DFT results

When the (211) surface of MgMo2Si2 [P4/mbm] is calculated with r2SCAN meta-GGA, the WF is 4.3 eV.
We ran r²SCAN+rVV10 on the (102) surface of Er2RhSi3 [Fmmm] and found that its WF is 4.2 eV.